Simulation summary

Crystal, Functional, Result
defect cluster of two Sc impurities and one adjacent vacancy (CN = 4 vacant site) in HfO2 with Δμ(O) = −2 eV, "Our DFT code (r2SCAN, Freysoldt)", depth of the first electron 1.45 eV; correlation energy U 0.571 eV
F on a threefold site next to Ge and Y in ZrO2 at a relative chemical potential Δμ(O) of −3.7 eV, "VASP (PBEsol, Makov-Payne)", depth of the first electron 0.791 eV; optical depth of the first electron 2.13 eV; binding energy 0.598 eV
fourfold vacancy beside Sn and Al in Y2O3 at Δμ(O) = −3 eV, "VASP (PBEsol, Makov-Payne)", depth of the first electron 2.52 eV; optical depth of the first electron 3.83 eV